amorphous InGaZnO4 of low density (4.75 g/cm³), H atom (neighbours Ga at 1.55 Å (which has 4 O); nearest O at 2.55 and 2.63 Å) at interstitial H (charge -1; as H on metal; nearest metals Ga at 1.6 Å, In at 2.6 Å, Zn at 2.7 Å, In at 3.4 Å and Ga at 3.6 Å) by LAK on r2SCAN geometries (remark: such values missed their lab check, which had only other elements; a learned potential made the glass; usually not the lowest form at this charge) -> ²H C_Q 0.072 MHz, electric field gradient asymmetry parameter 0.10